Ru3CuW in Cm was studied in GGA-PBEsol, where its formation energy from the elements equals 0.14 eV atom⁻¹.
Within PET-OMat-S (machine-learned potential), TlSnBi in R3m is found to have a formation energy from the elements of 0.02 eV atom⁻¹.
Within MS0, CaYSe2 in P63/mmc is found to have a formation energy from the elements of -1.94 eV atom⁻¹.
ZnCo2Hf2 in Immm was studied in vdW-DF-cx, where its formation energy from the elements equals -0.40 eV atom⁻¹.